Q: What does HSE06 give for ScGa3O6 in P21/m?
A: The computed smallest direct gap is 4.67 eV and the computed SOC-corrected band gap is 4.67 eV.

Task: estimate the HSE06 result for ZnSnGeO5 in #58.
Answer: computed smallest direct gap 2.81 eV and computed SOC-corrected band gap 2.64 eV

Q: What does HSE06 give for Tl2BaCdBr2F4 in #129?
A: The computed smallest direct gap is 3.66 eV.

Q: What does r2SCAN0 give for A-type Nd2O3 (remark: 4f levels left out)?
A: The computed smallest direct gap is 6.69 eV.
When Nd2O3 (C-form, Ia-3) is measured, the optical gap is 4.0 eV (film, 298 K, UV absorption edge).

Task: estimate the HSE06 result for the magnesium beryllium sulfide MgBeS2 in #122.
Answer: computed smallest direct gap 4.18 eV

Task: estimate the r²SCAN result for LiScGeO4 in #91.
Answer: computed smallest direct gap 3.75 eV

Task: estimate the HSE06 result for LiLaO(O2) in #14.
Answer: computed smallest direct gap 4.86 eV and computed SOC-corrected band gap 4.79 eV

Task: estimate the HSE06 result for jervisite (NaScSi2O6).
Answer: computed smallest direct gap 7.25 eV

Task: estimate the HSE06 result for YMgAlGeO6 in P21/c.
Answer: computed smallest direct gap 5.55 eV and computed SOC-corrected band gap 5.55 eV

Q: What does HSE06 give for the zinc gallium tantalum nitride Zn2GaTaN4 in #61?
A: The computed smallest direct gap is 3.50 eV and the computed SOC-corrected band gap is 3.43 eV.

Task: estimate the HSE06 result for BaLa2O4 in Fd-3m.
Answer: computed smallest direct gap 4.86 eV, computed SOC-corrected band gap 4.82 eV, density 5.56 g/cm3 and decomposition energy (negative if stable) -2 meV/atom

Task: estimate the HSE06 result for HfZrN2Cl2 in R3m.
Answer: computed smallest direct gap 3.34 eV

Task: estimate the HSE06 result for CsNbTeO6 in #149.
Answer: computed smallest direct gap 3.62 eV, density 4.53 g/cm3 and decomposition energy (negative if stable) 79 meV/atom

Task: estimate the HSE06 result for LiMg3InTe5 in P1.
Answer: computed smallest direct gap 2.71 eV and computed SOC-corrected band gap 2.42 eV

Task: estimate the HSE06 result for Se8S in #5.
Answer: computed smallest direct gap 1.83 eV and computed SOC-corrected band gap 1.65 eV

Task: estimate the HSE06 result for the gallium aluminum nitride GaAlN2 in #156.
Answer: computed smallest direct gap 4.24 eV, computed SOC-corrected band gap 4.23 eV, density 4.76 g/cm3 and decomposition energy (negative if stable) 8 meV/atom